crystal; space group; case; method; energy at which optical absorption first reaches 10 per micrometre [eV]; R(589 nm) [%]; refractive index at 589 nm; optical extinction coefficient at a wavelength of 589 nm; refractive index at 193 nm; optical extinction coefficient at a wavelength of 193 nm; lab value
Tl2ZnF4; I4/mmm; +1% (001) biaxial strain; r²SCAN; 4.328; 10.01; 1.926; 0.000; 1.863; 0.736; -
Li3N; P6/mmm; -; PBEsol; 1.889; 28.07; 3.038; 0.767; 1.357; 0.798; refractive index 2.12 (at 589 nm, only one index listed)
Li9NS3; Pm-3m; -; HSEsol; 5.041; 12.39; 2.087; 0.000; 2.969; 0.720; -
YScCu2Te4; P2/m; -; WC; 1.190; 37.80; 3.310; 1.646; 1.537; 2.003; -
NaF5; I41/amd; -; PBEsol; 1.166; 65.56; 1.221; 3.042; 0.918; 0.005; -
Mg2CuGaSe4; I-4; at a pressure of 2 GPa; r²SCAN; 2.571; 21.76; 2.741; 0.137; 2.728; 1.867; -
HfZr2TiO8; I4/mmm; -; GW (G₀W₀@r²SCAN); 3.841; 17.01; 2.404; 0.000; 2.640; 1.267; -
Ca3PSb; Pmmn; -; PBEsol+D3(BJ); 1.616; 41.04; 4.081; 1.368; 1.132; 1.763; -
NaLiRaSnSe4; I-4; -0.8% (001) biaxial strain; DD-r²SCANH; 4.037; 15.02; 2.266; 0.000; 2.671; 1.722; -
scheelite calcium tungstate; -; +6.75% [110]/[001] shear strain; Hartree-Fock; 14.19; 5.723; 1.629; 0.000; 1.686; 0.000; unstrained CaWO4 (scheelite, I41/a): refractive index 1.918 (at 589 nm)
CuBSSe; Cc; -; TASK; 3.248; 24.20; 2.936; 0.001; 2.517; 1.060; -
ZnIn2SnSb4; Fmm2; -; HSE06; 1.550; 42.18; 4.104; 1.530; 0.888; 2.291; -
Ba4PbSeI2; P2/m; -; TASK; 1.804; 20.00; 2.410; 0.649; 1.829; 0.718; -
Pb4GaTaO8; Cmmm; on the lattice of Ba4GaTaO8; PBEsol; 2.770; 28.16; 3.222; 0.339; 1.949; 2.095; -
Fr2NaLiSe2; P-4m2; under uniaxial strain of +1.5% in the [100] direction; HSE06; 3.871; 13.07; 2.133; 0.000; 1.700; 1.499; -
Cu2GaAsSe4; I-4; -; PBE0-1/3; 2.815; 29.46; 3.374; 0.000; 2.894; 1.555; -
orthorhombic zinc silicon nitride; Pna2_1; -; DD-RSH-CAM; 6.763; 11.86; 2.051; 0.000; 2.503; 0.122; ZnSiN2 (Pna21): refractive index 2.205 (film, at 676.4 nm, along c, TE max guided mode, assumed to be n_z)
SnO (tin monoxide); Pca2_1; under uniaxial strain of +1.5% in the [100] direction; rev-vdW-DF2; 2.683; 26.51; 3.121; 0.062; 1.668; 1.254; unstrained SnO (P4/nmm): refractive index 2.78 (at 589 nm)
B3 magnesium telluride; -; under uniaxial strain of -1.5% in the [111] direction; LDA; 3.444; 22.07; 2.772; 0.000; 1.428; 2.534; -
HfOI2; R3m; -; PBE0; 4.001; 20.50; 2.655; 0.000; 2.099; 1.257; -
CaZrO3 (calcium zirconate); Amm2; -; TASK; 6.053; 9.585; 1.897; 0.000; 2.627; 0.317; CaZrO3 (orthorhombic perovskite, Pnma): refractive index 2.06 (at 589 nm, greatest principal value)
TeSe2; P4_12_12; -; optPBE-vdW; 1.193; 55.77; 4.688; 3.169; 1.368; 1.137; -
Cd3ZnS3Se; Amm2; -; TASK; 4.057; 15.42; 2.293; 0.000; 2.735; 1.067; -
PdTeO3; P2_1/m; +1% (001) biaxial strain; GW (G₀W₀@r²SCAN); 3.076; 17.84; 2.463; 0.001; 2.184; 1.138; -